formula	system	theory	absorption coefficient α at λ = 589 nm from the HSE06 band structure [per μm]	electronic dielectric constant ε∞ (HSE06, IPA)	Abbe number νd calculated with HSE06 bands	expt.
monoclinic Ga2O3	wavelength: 589	HSE06 with independent particles	0	3.35	44.6	electronic permittivity = 3.7 (square of refractive index)